First-principles data

compound & case & method & remark & result \\
\hline
gaseous CrO2H(NMe2) & name: (dimethylamido)hydridodioxochromium & ωB97M-V//ωB97X-D3(BJ) & not checked against measurements; unsure, as CCSD(T) disagrees; the double hybrid and the other functionals disagree & vertical electron affinity 1.64 eV; adiabatic electron affinity 2.24 eV \\
gaseous VCl3(NHtBu) & name: (tert-butylamido)trichlorovanadium & PBE0-D3(BJ)//ωB97X-D3(BJ) & not checked against measurements & vertical electron affinity 2.43 eV; adiabatic electron affinity 2.95 eV; anion vertical detachment energy 3.36 eV \\
gaseous Co(NH2)(iPr-amd) & name: amido(N,N'-diisopropylacetamidinato)cobalt & B2GP-PLYP-D3(BJ)//ωB97X-D3(BJ) & not checked against measurements; spin-contaminated; an electronic state is unsure & vertical electron affinity -0.39 eV; adiabatic electron affinity 0.04 eV; anion vertical detachment energy 0.55 eV \\